Simulation summary

| Compound | Space group | System | Functional | Result |
|---|---|---|---|---|
| OsBi6O12 | R-3 | at 4 GPa | r²SCAN | cell volume per atom 15 A^3/atom |
| Sc6SeTe8 | No. 156 | (0001) plane strained biaxially by +1% | LDA | computed lowest direct band-gap energy E_dir 0.914 eV |